cubic indium phosphide in F-43m, no. 216, P–P defect pair (PIn–PIn), charge +1, spin 1/2, about C1 symmetry by PBEsol on HSE06 geometries (remark: this charge is never the stable one) -> net spin on all the In atoms 0.20 electrons, net spin on all the P atoms 0.80 electrons